Computed values

compound & symmetry & theory & remark & result & observed \\
\hline
MgNi2O3 & P-3m1 & r²SCAN+U & - & phonon cutoff frequency 667 1/cm; highest LO phonon frequency at Γ 654 1/cm; mean phonon frequency 351 1/cm; ΘD from the first moment of the phonon DOS 673 K; width of the widest forbidden frequency range between phonon bands 0 1/cm; zero-point vibrational energy (ZPVE) 65.3 meV/atom & - \\
BaSr2F8 & Immm & DFT-r2SCAN & has imaginary modes; may be too low, without LO-TO splitting & phonon cutoff frequency 402 1/cm & - \\
ordered GeTe0.5S0.5 & P21/m & DFT-r2SCAN & - & phonon cutoff frequency 317 1/cm; highest LO phonon frequency at Γ 301 1/cm; mean phonon frequency 127 1/cm; ΘD from the first moment of the phonon DOS 244 K; width of the widest forbidden frequency range between phonon bands 35 1/cm; zero-point vibrational energy (ZPVE) 23.6 meV/atom & - \\
Na2RuO3 & C2/c & DFT-r2SCAN & - & phonon cutoff frequency 629 1/cm; highest LO phonon frequency at Γ 629 1/cm; mean phonon frequency 334 1/cm; ΘD from the first moment of the phonon DOS 640 K; width of the widest forbidden frequency range between phonon bands 26 1/cm; zero-point vibrational energy (ZPVE) 62.0 meV/atom & - \\
chromium vanadium fluoride CrVF6 & R-3 & r²SCAN+U & - & phonon cutoff frequency 671 1/cm; highest LO phonon frequency at Γ 671 1/cm; mean phonon frequency 323 1/cm; ΘD from the first moment of the phonon DOS 620 K; width of the widest forbidden frequency range between phonon bands 46 1/cm; zero-point vibrational energy (ZPVE) 60.1 meV/atom & - \\
C3H5N9 & P-1 & r²SCAN+rVV10 & - & phonon cutoff frequency 3416 1/cm; highest LO phonon frequency at Γ 3416 1/cm; mean phonon frequency 1046 1/cm; ΘD from the first moment of the phonon DOS 2007 K; width of the widest forbidden frequency range between phonon bands 1272 1/cm; zero-point vibrational energy (ZPVE) 194.6 meV/atom & - \\
Mo3Se6Te2W & P-6m2 & r²SCAN+rVV10 & - & phonon cutoff frequency 349 1/cm; mean phonon frequency 188 1/cm; ΘD from the first moment of the phonon DOS 360 K; width of the widest forbidden frequency range between phonon bands 0 1/cm; zero-point vibrational energy (ZPVE) 34.9 meV/atom; mass-specific isochoric heat capacity at 298 K 0.231 J g⁻¹ K⁻¹ & - \\
AgSb2TeSe3 & R-3m & r²SCAN+rVV10 & - & phonon cutoff frequency 207 1/cm; mean phonon frequency 102 1/cm; ΘD from the first moment of the phonon DOS 195 K; width of the widest forbidden frequency range between phonon bands 7 1/cm; zero-point vibrational energy (ZPVE) 18.9 meV/atom; mass-specific isochoric heat capacity at 298 K 0.238 J g⁻¹ K⁻¹ & - \\
beryllium hypophosphite & P41212 & r²SCAN+rVV10 & - & phonon cutoff frequency 2483 1/cm & - \\
chromium titanium tantalum oxide CrTiTaO6 & P42nm & r²SCAN+U & - & phonon cutoff frequency 845 1/cm; mean phonon frequency 392 1/cm; ΘD from the first moment of the phonon DOS 752 K; width of the widest forbidden frequency range between phonon bands 31 1/cm; zero-point vibrational energy (ZPVE) 72.9 meV/atom; mass-specific isochoric heat capacity at 298 K 0.437 J g⁻¹ K⁻¹ & - \\
SeTe2Zn3 & Cc & r²SCAN+rVV10 & - & phonon cutoff frequency 229 1/cm; highest LO phonon frequency at Γ 229 1/cm; mean phonon frequency 137 1/cm; ΘD from the first moment of the phonon DOS 263 K; width of the widest forbidden frequency range between phonon bands 7 1/cm; zero-point vibrational energy (ZPVE) 25.5 meV/atom & - \\
BiAlO3 & Pcca & DFT-r2SCAN & - & phonon cutoff frequency 842 1/cm; highest LO phonon frequency at Γ 842 1/cm; mean phonon frequency 372 1/cm; ΘD from the first moment of the phonon DOS 713 K; width of the widest forbidden frequency range between phonon bands 78 1/cm; zero-point vibrational energy (ZPVE) 69.1 meV/atom & - \\
Cd2ZnS3 & Imm2 & DFT-r2SCAN & - & phonon cutoff frequency 325 1/cm; highest LO phonon frequency at Γ 325 1/cm; mean phonon frequency 185 1/cm; ΘD from the first moment of the phonon DOS 355 K; width of the widest forbidden frequency range between phonon bands 64 1/cm; zero-point vibrational energy (ZPVE) 34.4 meV/atom & - \\
MgZnSe2 & Pmc21 & r²SCAN+rVV10 & - & phonon cutoff frequency 336 1/cm; highest LO phonon frequency at Γ 336 1/cm; mean phonon frequency 173 1/cm; ΘD from the first moment of the phonon DOS 332 K; width of the widest forbidden frequency range between phonon bands 42 1/cm; zero-point vibrational energy (ZPVE) 32.2 meV/atom & - \\
B12ClCs3H12 & R-3m & DFT-r2SCAN & - & phonon cutoff frequency 2606 1/cm; mean phonon frequency 909 1/cm; ΘD from the first moment of the phonon DOS 1745 K; width of the widest forbidden frequency range between phonon bands 1441 1/cm; zero-point vibrational energy (ZPVE) 169.1 meV/atom; mass-specific isochoric heat capacity at 298 K 0.513 J g⁻¹ K⁻¹ & - \\
C5H6O6U & P21/c & r²SCAN+rVV10 & - & phonon cutoff frequency 3134 1/cm; mean phonon frequency 969 1/cm; ΘD from the first moment of the phonon DOS 1858 K; width of the widest forbidden frequency range between phonon bands 1415 1/cm; zero-point vibrational energy (ZPVE) 180.2 meV/atom; mass-specific isochoric heat capacity at 298 K 0.506 J g⁻¹ K⁻¹ & - \\
uranium iron boride UFe3B2 & P6/mmm & DFT-r2SCAN & - & phonon cutoff frequency 667 1/cm; mean phonon frequency 303 1/cm; ΘD from the first moment of the phonon DOS 581 K; width of the widest forbidden frequency range between phonon bands 33 1/cm; zero-point vibrational energy (ZPVE) 56.4 meV/atom; mass-specific isochoric heat capacity at 298 K 0.285 J g⁻¹ K⁻¹ & - \\
PdSb2O6 & P42/mnm & DFT-r2SCAN & may be too low, without LO-TO splitting & phonon cutoff frequency 760 1/cm & - \\
barium manganese oxide Ba2MnO3 & C2/c & r²SCAN+U & - & phonon cutoff frequency 606 1/cm; highest LO phonon frequency at Γ 606 1/cm; mean phonon frequency 221 1/cm; ΘD from the first moment of the phonon DOS 424 K; width of the widest forbidden frequency range between phonon bands 71 1/cm; zero-point vibrational energy (ZPVE) 41.1 meV/atom & - \\
lithium silver gallium telluride LiAgGa2Te4 & I-4 & r²SCAN+rVV10 & - & phonon cutoff frequency 338 1/cm; highest LO phonon frequency at Γ 338 1/cm; mean phonon frequency 143 1/cm; ΘD from the first moment of the phonon DOS 275 K; width of the widest forbidden frequency range between phonon bands 92 1/cm; zero-point vibrational energy (ZPVE) 26.6 meV/atom & - \\
magnesium zirconium nitride MgZr2N & R-3m & DFT-r2SCAN & - & phonon cutoff frequency 513 1/cm; mean phonon frequency 250 1/cm; ΘD from the first moment of the phonon DOS 480 K; width of the widest forbidden frequency range between phonon bands 127 1/cm; zero-point vibrational energy (ZPVE) 46.5 meV/atom; mass-specific isochoric heat capacity at 298 K 0.393 J g⁻¹ K⁻¹ & - \\
BFSe & P3m1 & r²SCAN+rVV10 & - & phonon cutoff frequency 1284 1/cm; highest LO phonon frequency at Γ 1284 1/cm; mean phonon frequency 394 1/cm; ΘD from the first moment of the phonon DOS 755 K; width of the widest forbidden frequency range between phonon bands 451 1/cm; zero-point vibrational energy (ZPVE) 73.2 meV/atom & - \\
cadmium selenide & Fm-3m & DFT-r2SCAN & has imaginary modes; may be too low, without LO-TO splitting & phonon cutoff frequency 166 1/cm & - \\
HfGeTe & P4/nmm & r²SCAN+rVV10 & may be too low, without LO-TO splitting & phonon cutoff frequency 219 1/cm & - \\
B4CuO10Sc2 & P21/c & DFT-r2SCAN & - & phonon cutoff frequency 1291 1/cm; highest LO phonon frequency at Γ 1274 1/cm; mean phonon frequency 572 1/cm; ΘD from the first moment of the phonon DOS 1097 K; width of the widest forbidden frequency range between phonon bands 0 1/cm; zero-point vibrational energy (ZPVE) 106.4 meV/atom & - \\
Sr3YCoO6 & R-3c & r²SCAN+U & - & phonon cutoff frequency 591 1/cm; highest LO phonon frequency at Γ 590 1/cm; mean phonon frequency 304 1/cm; ΘD from the first moment of the phonon DOS 583 K; width of the widest forbidden frequency range between phonon bands 0 1/cm; zero-point vibrational energy (ZPVE) 56.5 meV/atom & - \\
GeO8Sr6 & Fm-3m & DFT-r2SCAN & - & phonon cutoff frequency 516 1/cm; highest LO phonon frequency at Γ 516 1/cm; mean phonon frequency 258 1/cm; ΘD from the first moment of the phonon DOS 495 K; width of the widest forbidden frequency range between phonon bands 0 1/cm; zero-point vibrational energy (ZPVE) 48.0 meV/atom & - \\
6R-lead(II) iodide & - & r²SCAN+rVV10 & - & phonon cutoff frequency 127 1/cm; highest LO phonon frequency at Γ 125 1/cm; mean phonon frequency 65 1/cm; ΘD from the first moment of the phonon DOS 124 K; width of the widest forbidden frequency range between phonon bands 8 1/cm; zero-point vibrational energy (ZPVE) 12.0 meV/atom & PbI2 (CdI2 type, P-3m1): Debye temperature 99.4 K (298 K, from elastic constants, Hill average from single-crystal constants, Brillouin scattering) \\
FePdPt2O6 & Cmmm & r²SCAN+U & - & phonon cutoff frequency 742 1/cm; highest LO phonon frequency at Γ 723 1/cm; mean phonon frequency 393 1/cm; ΘD from the first moment of the phonon DOS 754 K; width of the widest forbidden frequency range between phonon bands 0 1/cm; zero-point vibrational energy (ZPVE) 73.1 meV/atom & - \\
FeIn(BO3)2 & R-3 & r²SCAN+U & - & phonon cutoff frequency 1365 1/cm; highest LO phonon frequency at Γ 1365 1/cm; mean phonon frequency 532 1/cm; ΘD from the first moment of the phonon DOS 1021 K; width of the widest forbidden frequency range between phonon bands 282 1/cm; zero-point vibrational energy (ZPVE) 99.0 meV/atom & - \\
O10P3Pb2 & Cm & DFT-r2SCAN & has imaginary modes; may be too low, without LO-TO splitting & phonon cutoff frequency 1145 1/cm & - \\
barium aluminum nitride Ba3AlN3 & P63/m & DFT-r2SCAN & - & phonon cutoff frequency 730 1/cm; highest LO phonon frequency at Γ 730 1/cm; mean phonon frequency 253 1/cm; ΘD from the first moment of the phonon DOS 485 K; width of the widest forbidden frequency range between phonon bands 173 1/cm; zero-point vibrational energy (ZPVE) 47.0 meV/atom & - \\